DFT results

| formula | system | theory | remark | result |
|---|---|---|---|---|
| near-interface C vacancy, SiO₂ on the polar faces of 4H SiC, model no. 3 | 3.8 Å deep in 4H-SiC from interface 1, SiO₂ on the (0001) Si face, 4-fold Si-coordinated site | HSE06 | one site in one model; this method missed its lab check | U_eff (q = +1) 0.15 eV; U_eff (q = 0) 1.27 eV; U_eff (q = -1) 0.05 eV |
| O_i point defect near the interface of a-Al₂O₃ on a-InGa₃Zn₂O₈ | 1.9 Å into the amorphous InGa3Zn2O8 from interface 1, bonded to 2 Ga + 1 Zn at charge +1, bonded to 1 Ga + 1 In + 1 Zn at charge -2 | HSE06 | one site in one model; includes a wider rearrangement of the stack; the defect moves or rebonds away from this site; not converged with the cell's size; its depth differs with its charge; this method missed its lab check | U_eff (q = -1) -1.54 eV |
| Si vacancy near the interface of nitrided SiO2 on Si(110) | d = 8.4 Å into Si from interface 1, 4 bonded Si neighbours | r²SCAN | one site in one model; the same calculation in HSE06 missed its lab check | U_eff (q = +1) 0.22 eV; U_eff (q = 0) 0.51 eV; U_eff (q = -1) 0.16 eV; U_eff (q = -2) 0.68 eV |
| oxygen interstitial in melt-quenched amorphous InGaZnO₄ (3 K/ps) | at a site where it rests at charge 0 as a peroxide ion, with O bonded to Ga at 2.01 Å, In at 2.19 Å, In at 2.30 Å, and O bonded to Zn at 1.96 Å, In at 2.42 Å | DD-PBE0 | a learned potential made the glass; not checked against measurements, and a related check on crystals missed; a single hole may be bound too weakly; one site in one model | effective correlation energy U -0.42 eV |
| Hf-site Zn near the a-HfO₂/a-InGaZnO₄ interface | 2.6 Å deep in the a-HfO₂ layer measured from interface 2, bonded to 6 O | HISS | one site in one model; includes a wider rearrangement of the stack; involves a charge at which the stack's own anions bond to each other; not converged with the cell's size; the same calculation in HSE06 missed its lab check | U_eff (q = +1) 1.39 eV; U_eff (q = 0) 0.21 eV |
| Hf-site Ga near the a-HfO₂/a-In₃GaZn₂O₈ interface | 0.1 Å deep in the a-In₃GaZn₂O₈ layer measured from interface 1, bonded to 6 O | r²SCAN | one site in one model; involves a charge at which the stack's own anions bond to each other; the same calculation in HSE06 missed its lab check | U_eff (q = 0) -0.36 eV |
| O-site N near the a-HfO₂/a-InGaZn₄O₇ interface | a-InGaZn₄O₇ side, 6.5 Å from interface 2, local coordination 1 Ga + 1 In + 2 Zn | HSE06 | one site in one model; includes a wider rearrangement of the stack; not converged with the cell's size; an unsure charge correction; this method missed its lab check | U_eff (q = +4) -0.77 eV; U_eff (q = +3) 0.01 eV; U_eff (q = +2) 0.26 eV |
| silicon vacancy close to the Si(001)/Si₂N₂O interface | d = 9.0 Å into Si from interface 2, 4 bonded Si neighbours | HSE06 | one site in one model; a nearby site is lower; a lower state of another sort isn't counted; the defect moves or rebonds away from this site; a broken-symmetry spin state; this method missed its lab check | U_eff (q = 0) 0.52 eV |